Task: estimate the r2SCAN result for an extra In atom in amorphous SiOₓ with x = 1.75 (charge +3, Fermi level at mid-gap, mean over cells' lowest sites) (remark: not checked against measurements; the glass is a bond-switching model).
Answer: solution energy referenced to bulk In 5.91 eV and dissolution energy with respect to a free In atom 3.51 eV

Task: estimate the RPBE on r²SCAN geometries result for Ca substituting for Al in tetragonal Al$_{2}$Cu (I4/mcm, no. 140) (rich limits set by the pure elements or spontaneous vacancies, ignoring other compounds) (remark: not checked against measurements).
Answer: defect formation energy of dissolved Ca, Cu-rich chemical potentials, bulk Ca reference -0.02 eV and defect formation energy of dissolved Ca, Al-rich chemical potentials, bulk Ca reference 0.21 eV

Q: What does RPBE on r²SCAN geometries give for Ru substituting for Ta in hexagonal TaB$_{2}$ (P6/mmm, no. 191) (remark: not checked against measurements)?
A: The heat of solution of ruthenium (references: bulk Ru and bulk Ta) is 1.66 eV.

Task: estimate the RPBE on rescaled r²SCAN geometries result for hydrogen trapped by the niobium vacancy in hexagonal NbSi$_{2}$ (P6$_{2}$22, no. 180) (H next to 2 Si and 1 Nb, including the vacancy's formation, H taken from H2 gas, removed Nb referred to the pure element) (remark: not checked against measurements).
Answer: solution energy without ZPE correction 4.01 eV and dissolution energy with r2SCAN zero-point correction 4.06 eV

Task: estimate the optB86b-vdW on r²SCAN geometries result for a Pd interstitial in cubic WN (Pm-3m, no. 221) (remark: not checked against measurements; it pushes an atom of W off its site).
Answer: solution energy of Pd relative to bulk Pd 3.57 eV

Q: What does RPBE on r²SCAN geometries give for a Pd interstitial in orthorhombic TiSi (Pnma, no. 62) (remark: not checked against measurements)?
A: The solution energy of Pd relative to bulk Pd is 2.94 eV.

Task: estimate the optB86b-vdW on r²SCAN geometries result for Mo on Ti's site in Ti3SiC2 (P63/mmc) (the lowest of the inequivalent sites) (remark: not checked against measurements).
Answer: heat of solution of molybdenum (references: bulk Mo and bulk Ti) 1.10 eV

Task: estimate the PBEsol on r²SCAN geometries result for Nb substituting for vanadium in hexagonal VN (P-6m2, no. 187) (rich limits set by the pure elements or spontaneous vacancies, ignoring other compounds) (remark: not checked against measurements).
Answer: defect formation energy of dissolved Nb, V-rich chemical potentials, bulk Nb reference 0.72 eV and defect formation energy of dissolved Nb, N-rich chemical potentials, bulk Nb reference -2.04 eV

Q: What does r2SCAN give for a Ga interstitial in hexagonal TaSi$_{2}$ (P6$_{2}$22, no. 180) (remark: not checked against measurements; it pushes an atom of Si off its site)?
A: The solution energy of Ga relative to bulk Ga is 4.37 eV.

Task: estimate the PBEsol on r²SCAN geometries result for Mn substituting for Si in orthorhombic IrSi (Pnma, no. 62) (remark: not checked against measurements).
Answer: heat of solution of manganese (references: bulk Mn and bulk Si) 2.57 eV

Q: What does PBEsol on r²SCAN geometries give for a Ga interstitial in cubic Mo$_{3}$Si (Pm-3n, no. 223) (remark: not checked against measurements)?
A: The solution energy of Ga relative to bulk Ga is 6.12 eV.

Task: estimate the PBEsol on r²SCAN geometries result for a Mn interstitial in tetragonal Nb$_{4}$N$_{3}$ (I4/mmm, no. 139) (remark: not checked against measurements).
Answer: solution energy of Mn relative to bulk Mn 3.89 eV

Task: estimate the PBE0-D3(BJ) on r²SCAN+rVV10 geometries result for one Kr atom in amorphous HfAl2O5 (at one cell's lowest site, centred 0.64 Å from the nearest atom of the undisturbed glass, closest contact Kr to Al 2.62 Å) (remark: not checked against measurements; a learned potential made the glass; bonds of the glass change).
Answer: solution energy (relative to the free gas, negative if bound) 1.65 eV

Q: What does optB86b-vdW on r²SCAN geometries give for Cd on Ta's site in TaN (P-6m2) (rich limits set by the pure elements or spontaneous vacancies, ignoring other compounds) (remark: not checked against measurements; a structure wasn't relaxed in its final electronic state)?
A: The defect formation energy of dissolved Cd, Ta-rich chemical potentials, bulk Cd reference is 5.36 eV and the defect formation energy of dissolved Cd, N-rich chemical potentials, bulk Cd reference is 2.69 eV.

Q: What does PBEsol on r²SCAN geometries give for Os substituting for Rh in cubic AlRh (Pm-3m, no. 221) (remark: not checked against measurements)?
A: The heat of solution of osmium (references: bulk Os and bulk Rh) is 1.07 eV.

Q: What does optB86b-vdW on r²SCAN geometries give for In substituting for C in hexagonal MoC (P-6m2, no. 187) (rich limits set by the pure elements or spontaneous vacancies, ignoring other compounds) (remark: not checked against measurements)?
A: The defect formation energy of dissolved In, Mo-rich chemical potentials, bulk In reference is 8.68 eV and the defect formation energy of dissolved In, C-rich chemical potentials, bulk In reference is 9.13 eV.

Q: What does PBEsol on r²SCAN geometries give for Co substituting for Si in hexagonal Pd$_{2}$Si (P-62m, no. 189) (the lowest of the inequivalent sites) (remark: not checked against measurements)?
A: The heat of solution of cobalt (references: bulk Co and bulk Si) is 3.01 eV.

Task: estimate the PBEsol on r²SCAN geometries result for K substituting for Ir in tetragonal IrO$_{2}$ (P4$_{2}$/mnm, no. 136) (remark: not checked against measurements).
Answer: heat of solution of potassium (references: bulk K and bulk Ir) 2.40 eV

Q: What does PBEsol on r²SCAN geometries give for Ta on Ti's site in Ti2CN (I41/amd) (an ordered alloy) (remark: not checked against measurements)?
A: The heat of solution of tantalum (references: bulk Ta and bulk Ti) is 0.81 eV.

Task: estimate the PBEsol on r²SCAN geometries result for amorphous ZrSiO$_{4}$ with one added Co atom (charge -1, Fermi level at mid-gap, mean over cells' lowest sites) (remark: not checked against measurements; a learned potential made the glass; this method may prefer other sites).
Answer: solution energy referenced to bulk Co 3.88 eV and dissolution energy with respect to a free Co atom -1.94 eV

Task: estimate the PBEsol on r²SCAN geometries result for vanadium substituting for Ta in hexagonal AlTa$_{2}$C (P6$_{3}$/mmc, no. 194) (remark: not checked against measurements).
Answer: heat of solution of vanadium (references: bulk V and bulk Ta) 0.20 eV

Task: estimate the r2SCAN result for a Mn interstitial in cubic HfC (Fm-3m, no. 225) (remark: not checked against measurements).
Answer: solution energy of Mn relative to bulk Mn 6.47 eV

Q: What does r²SCAN+rVV10 on r²SCAN geometries give for amorphous La$_{2}$Si$_{2}$O$_{7}$ with one added La atom (charge +3, Fermi level at mid-gap, mean over cells' lowest sites) (remark: not checked against measurements; a learned potential made the glass)?
A: The solution energy referenced to bulk La is -5.20 eV and the dissolution energy with respect to a free La atom is -9.42 eV.

Task: estimate the PBE0-D3(BJ) on r²SCAN+rVV10 geometries result for one N2 molecule in amorphous phase of GeO$_{2}$ (at one cell's lowest site, centred 2.89 Å from the nearest atom of the undisturbed glass, closest contact N to O 2.94 Å) (remark: not checked against measurements; a learned potential made the glass).
Answer: solution energy (relative to the free gas, negative if bound) -0.21 eV

Q: What does r2SCAN give for a Pd interstitial in tetragonal W$_{2}$N (I4$_{1}$/amd, no. 141) (remark: not checked against measurements; the host's order may not be its lowest; the ideal crystal is unstable in this method; a lower, disordered structure isn't counted)?
A: The solution energy of Pd relative to bulk Pd is 5.63 eV.

Q: What does PBEsol on r²SCAN geometries give for In substituting for Ta in tetragonal Ta$_{4}$N$_{5}$ (I4/m, no. 87) (remark: not checked against measurements)?
A: The heat of solution of indium (references: bulk In and bulk Ta) is 4.90 eV.

Q: What does optB86b-vdW on r²SCAN geometries give for an Ag interstitial in orthorhombic RhSi (Pnma, no. 62) (remark: not checked against measurements; it pushes an atom of Rh off its site)?
A: The solution energy of Ag relative to bulk Ag is 3.82 eV.

Task: estimate the r²SCAN+rVV10 on r²SCAN geometries result for Zn interstitial in amorphous SiOCN with an H content of 11% (charge 0, mean over cells' lowest sites) (remark: not checked against measurements; the glass is a bond-switching model).
Answer: solution energy referenced to bulk Zn 0.43 eV and dissolution energy with respect to a free Zn atom -1.26 eV

Q: What does RPBE on r²SCAN geometries give for K substituting for Si in tetragonal WSi$_{2}$ (I4/mmm, no. 139) (remark: not checked against measurements; may not be converged with the cell's size)?
A: The heat of solution of potassium (references: bulk K and bulk Si) is 7.11 eV.

Q: What does HSE06 on r²SCAN geometries give for an extra Rh atom in organosilicate glass (SiCOH) with CH2 as a quarter of its bridges (charge +3, Fermi level at mid-gap, mean over cells' lowest sites) (remark: not checked against measurements; the glass is a bond-switching model)?
A: The dissolution energy with respect to a free Rh atom is 5.54 eV.

Q: What does optB86b-vdW on r²SCAN geometries give for Au substituting for W in hexagonal WC (P-6m2, no. 187) (remark: not checked against measurements)?
A: The heat of solution of gold (references: bulk Au and bulk W) is 5.47 eV.

Task: estimate the PBEsol on r²SCAN geometries result for amorphous LaAlO$_{3}$ with one added Ir atom (charge 0, mean over cells' lowest sites) (remark: not checked against measurements; a learned potential made the glass).
Answer: solution energy referenced to bulk Ir 3.61 eV and dissolution energy with respect to a free Ir atom -4.76 eV